DFT results

LaPd5 on H-terminated diamond(110) by r2SCAN with HSE06 band edges (remark: this method failed its lab check) => n-SBH 4.49 eV, p-SBH 0.81 eV
film of Ru (0001) on olivine-structured Mg₂SiO₄ (100) by r2SCAN+rVV10 with HSE06 band edges => n-SBH 3.54 eV
monolayer ZrS2 on Re(0001) by r2SCAN+rVV10 with HSE06 band edges (remark: this method failed a lab check: a barrier's change between two contacts, against spectra) => n-SBH 0.429 eV, p-SBH 1.557 eV
ML MoSi₂N₄ on a NiSi₂ (110) electrode by r2SCAN+rVV10 with HSE06 band edges (remark: this method failed a lab check: a barrier's change between two contacts, against spectra) => n-SBH 0.931 eV, p-SBH 1.446 eV
fluorite-type PtIn₂ (111) on cubic GaP (111)B by r2SCAN+rVV10 with HSE06 band edges (remark: this method failed a lab check: a barrier's change between two metals on one substrate) => n-SBH 1.60 eV, p-SBH 0.61 eV
tetragonal FeNi (001) on tetragonal Ba₂ZnN₂ (001) by r2SCAN+rVV10 with HSE06 band edges (remark: this method failed a lab check: a barrier's change between two metals on one substrate) => n-SBH 0.94 eV, p-SBH 0.25 eV
Zn in place of Ga or In at the interface of TiN(001) on In0.5Ga0.5As(001), 1.44×10¹⁴ per cm² by HSE06 (remark: the Fermi level reaches a band edge; an idealized interface; the same calculation in r2SCAN failed its lab check on Si and Ge) => ΦBn 0.71 eV, hole barrier height -0.08 eV
ML MoSSe (S side down) on a W (111) electrode by r2SCAN+rVV10 with HSE06 band edges (remark: the sheet didn't stay whole; this method failed a lab check: a barrier's change between two contacts, against spectra) => n-SBH 0.671 eV, p-SBH 1.276 eV
I4/mmm Pt2Si(101) on P21/m ZrSe3(001) by r2SCAN+rVV10 with HSE06 band edges (remark: this method failed a lab check: a barrier's change between two metals on one substrate) => n-SBH 0.31 eV, p-SBH 0.64 eV
amorphous Hf0.9Nd0.1O1.95 on GaN by r2SCAN with hybrid band edges (remark: a learned potential made the glass; this method failed a lab check: barrier for electrons; 4f levels left out) => conduction band discontinuity ΔEc (positive if higher in the insulator) 1.837 eV
cubic RuAl (100) on tetragonal BaS₃ (001) by r2SCAN+rVV10 with HSE06 band edges (remark: this method failed a lab check: a barrier's change between two metals on one substrate) => n-SBH 0.70 eV, p-SBH 1.75 eV
TiSi on Ge(111) by r2SCAN with HSE06 band edges => n-SBH 0.40 eV, p-SBH 0.26 eV